Calculated properties

Q: What does vdW-DF2 give for COS on Ir(111) bearing a (2×2) quarter layer of O at fcc sites (coverage 0.98 per nm², reacted: split into CO (on Ir) and S (on Ir), 1 S-C bond opened) (remark: not checked against measurements; other products may be lower)?
A: The adsorption energy with surface reaction, referenced to the gas-phase molecule (exothermic negative) is -2.08 eV.

Task: estimate the HSE06-D3//r²SCAN+rVV10 result for HCOOH on an AlN(0001) slab with NH<sub>2</sub> on three out of four top Al atoms and NH<sub>3</sub> on the others (coverage 1.00 per nm², reacted: split into CHO2 (unbound) and H (on N), 1 O-H bond opened) (remark: not checked against measurements; the slab has an unscreened polarization field; other products may be lower).
Answer: adsorption energy with surface reaction, referenced to the gas-phase molecule (exothermic negative) -0.94 eV

Task: estimate the r²SCAN+rVV10 result for TaCl<sub>5</sub> adsorbate on a clean RuAl(110) substrate (coverage 1.00 per nm², reacted: split into TaCl4 (on Al and Ru) and Cl (on Al and Ru), 1 Ta-Cl bond opened) (remark: this method missed its lab check; other products may be lower).
Answer: adsorption energy with surface reaction, referenced to the gas-phase molecule (exothermic negative) -4.18 eV

Task: estimate the HSE06-D3//r²SCAN+rVV10 result for Hf(NEtMe)4 adsorbed on β-Si3N4(0001) with 6.0 OH and 6.0 NH per nm² (coverage 0.67 per nm², reacted: HfC12H33N4 (with H from the surface, on O)) (remark: not checked against measurements; the surface is metastable, as it has a lower form; other products may be lower).
Answer: adsorption energy with surface reaction, referenced to the gas-phase molecule (exothermic negative) -2.01 eV

Task: estimate the r²SCAN+rVV10 result for SiMe2Cl2 adsorbed on bare CoSi2(111), ending in a Si-Co-Si trilayer (coverage 0.91 per nm², reacted: split into SiC2H6Cl (on Co) and Cl (on Co and Si), 1 Si-Cl bond opened) (remark: not checked against measurements; other products may be lower).
Answer: adsorption energy with surface reaction, referenced to the gas-phase molecule (exothermic negative) -1.22 eV

Q: What does rev-vdW-DF2//r²SCAN+rVV10 give for ZnEt2 adsorbed on Si0.5Ge0.5(100)-(2×1), with one H on each dimer atom (coverage 0.82 per nm², reacted: split into ZnC2H5 (on Ge) and C2H5 (on Si), 1 Zn-C bond opened) (remark: not checked against measurements; one random arrangement of the alloy; other products may be lower)?
A: The adsorption energy with surface reaction, referenced to the gas-phase molecule (exothermic negative) is -0.93 eV.

Task: estimate the r²SCAN+rVV10 result for BuPO3H2 adsorbed on Si(100)-(2×1), with one Cl on each dimer atom (coverage 0.42 per nm², reacted: 1 of its O on 1 Si, Cl came loose from the slab, and in the surface 1 Si-Cl bond opened) (remark: not checked against measurements; other products may be lower).
Answer: adsorption energy with surface reaction, referenced to the gas-phase molecule (exothermic negative) -0.91 eV

Task: estimate the rev-vdW-DF2 result for Ru(EtCp)2 adsorbed on bare θ-TaN(0001), ending in Ta (coverage 1.12 per nm², reacted: split into RuC14H17 (on Ta) and H (on Ta), 1 Ru-C, 1 C-C and 1 C-H bonds opened and 1 Ru-C bond formed) (remark: the same calculation in r2SCAN+rVV10 missed its lab check; the surface is metastable, as it has a lower form; other products may be lower).
Answer: adsorption energy with surface reaction, referenced to the gas-phase molecule (exothermic negative) -4.61 eV

Q: What does ωB97M-V//r²SCAN+rVV10 give for ClF<sub>3</sub> on mono-H-terminated Ge(100)-(2×1), both dimer atoms carrying one H each (coverage 0.78 per nm², reacted: split into FCl (on H) and 2 × F (on Ge), 2 Cl-F bonds opened) (remark: not checked against measurements; other products may be lower)?
A: The adsorption energy with surface reaction, referenced to the gas-phase molecule (exothermic negative) is -5.31 eV.

Q: What does rev-vdW-DF2//r²SCAN+rVV10 give for HF adsorbed on hydroxylated tetragonal SrTiO<sub>3</sub>(001), SrO-terminated, with 3.3 OH bridging two Sr and 3.3 lattice OH per nm² (coverage 0.83 per nm², reacted: split into F (on Sr) and H (on O), 1 F-H bond opened) (remark: not checked against measurements; the real surface's reconstruction is left out; the surface is metastable, as it has a lower form)?
A: The adsorption energy with surface reaction, referenced to the gas-phase molecule (exothermic negative) is -1.74 eV.

Task: estimate the rev-vdW-DF2//r²SCAN+rVV10 result for Ga(NEt2)3 adsorbed on α-cristobalite SiO2(101) with 4.9 single silanols per nm² (coverage 0.61 per nm², reacted: GaC12H31N3 (with H from the surface, on O)) (remark: the same calculation in r2SCAN+rVV10 missed its lab check; counts from the monomer, though the vapour can be largely dimers; other products may be lower).
Answer: adsorption energy with surface reaction, referenced to the gas-phase molecule (exothermic negative) -2.45 eV

Task: estimate the rev-vdW-DF2 result for TaCl<sub>5</sub> on the bare tungsten (110) surface (coverage 0.88 per nm², reacted: split into TaCl4 (on W) and Cl (on W), 1 Ta-Cl bond opened) (remark: the same calculation in r2SCAN+rVV10 missed its lab check; other products may be lower).
Answer: adsorption energy with surface reaction, referenced to the gas-phase molecule (exothermic negative) -5.02 eV